Calculated properties

At the HSE06 level, the Σ11 (441)/(-2-25)[1-10] asymmetric tilt grain boundary in rock-salt MgO (remark: from thin grains and few k-points, so it can be tenths of an eV off; the two grains' band edges are offset, which narrows the gap) shows a computed Eg of 3.74 eV, a position of the highest occupied level relative to the bulk valence band edge of 0.35 eV and a lowest unoccupied level measured from the bulk CBM of -1.42 eV.
At the HSE06 on r2SCAN geometries level, hexagonal aluminium nitride (AlN) in #186 (wurtzite structure, in shear on (11-20) along [0001], other stresses relaxed) (remark: past the first instability in r2SCAN; on a coarse k-mesh that may miss the band edges) shows an energy gap Eg at the strain of maximum r2SCAN stress of 4.21 eV.
At the HSE06 on r2SCAN geometries level, cubic gallium monoarsenide (GaAs) in #216 (in shear on (111) along [-1-12], other stresses relaxed) (remark: on a coarse k-mesh that may miss the band edges) shows an energy gap Eg at the strain of maximum r2SCAN stress of 0.00 eV.
According to r2SCAN, rhombohedral lithium metatantalate (LiTaO3) in #161 (LiNbO3-type structure, in compression along [2-1-10], other stresses relaxed) (remark: on a k-mesh that may miss the band edges) has a computed Eg under 18% compression of 3.69 eV.
At the r2SCAN level, the (11-23) twin boundary in corundum Al2O3 (remark: from thin grains and few k-points, so it can be tenths of an eV off; the two grains' band edges are offset, which narrows the gap) shows a computed Eg of 5.96 eV.
According to r2SCAN, (100) cleavage of cubic elemental silicon (Si) in #227 (cut between atomic planes 1.36 Å apart) (remark: on a k-mesh that may miss the band edges) has a computed energy gap Eg with the separation across the cleavage plane rigidly increased by 1.4 Å of 0.00 eV, a computed energy gap Eg with the separation across the cleavage plane rigidly increased by 1.9 Å of 0.00 eV, a computed energy gap Eg with the separation across the cleavage plane rigidly increased by 2.6 Å of 0.00 eV and a computed energy gap Eg with the separation across the cleavage plane rigidly increased by 3.6 Å of 0.00 eV.
As measured, undoped TaN (ε, hexagonal, P-62m) has a band gap of 0 eV (a metal, no gap). At the PBEsol on rescaled r2SCAN geometries level, a free-standing 0.46 nm diameter [10-10] nanowire of TaN in P-6m2 (8 atoms per repeat, as Ta4N4) (remark: partly reconstructed from the ideal cut) shows a computed band gap energy Eg of 0.60 eV.
At the HSE06 on r2SCAN geometries level, cubic germanium (Ge) in #227 (under a constant hydrostatic tension of 2 GPa, in tension along [111], other stresses relaxed, stress and strain counted from the hydrostatic state) (remark: on a coarse k-mesh that may miss the band edges) shows an energy gap Eg at the strain of maximum r2SCAN stress of 0.00 eV.
According to HSE06 on r2SCAN geometries, cubic aluminium arsenide (AlAs) in #216 (in tension along [110], other stresses relaxed) (remark: on a coarse k-mesh that may miss the band edges) has an energy gap Eg at the strain of maximum r2SCAN stress of 0.15 eV.
According to HSE06 on r2SCAN geometries, cubic boron nitride (BN) in #216 (in tension along [110], other stresses relaxed) (remark: past the first instability in r2SCAN; on a coarse k-mesh that may miss the band edges) has an energy gap Eg at the strain of maximum r2SCAN stress of 3.05 eV.
At the HSE06 on r2SCAN geometries level, rhombohedral lithium metaniobate (LiNbO3) in #161 (LiNbO3-type structure, in uniaxial strain normal to (10-10), lateral lattice held) (remark: on a coarse k-mesh that may miss the band edges) shows an energy gap Eg at the strain of maximum r2SCAN stress of 4.56 eV.
At the dielectric-dependent range-separated hybrid r2SCAN level, free-standing monolayer WSe2 (2H) under 2% biaxial compression shows a computed energy band gap of 2.67 eV.